First-principles data

1. Ni₅GeB₂ in I4/mcm: DFT (r2SCAN) reflection dip wavelength λ_dip 410 nm, reflectivity at the bottom of the spectral dip 38 %
2. ordered RuSb₁.₅As₀.₅ in Pm: DFT (r2SCAN) avg. Bader charge (Ru) -0.28 e, avg. Bader charge (Sb) 0.23 e, avg. Bader charge (As) -0.14 e
3. SrAu₆Ga in R3̄m: DFT (r2SCAN) unscreened plasma energy of the conduction electrons 4.21 eV, smallest eigenvalue of the unscreened plasma frequency tensor 2.06 eV, lowest bulk plasmon energy 9.63 eV, Q_LSP (−ε′/ε″) at 633 nm 0.46, fraction of incident sunlight absorbed by an opaque specimen 36 %, luminous transmittance T_lum for a 10 nm thin film 26 %
4. EuY₂Cu₂Al₇ in R3̄m: DFT (r2SCAN) main component Vzz of the EFG tensor at Cu -0.58 ×10²¹ V/m², copper electric field gradient (EFG) asymmetry parameter 0.04, Cu quadrupolar coupling constant CQ (absolute value) 3.06 MHz, highest-frequency Cu NQR line 1.53 MHz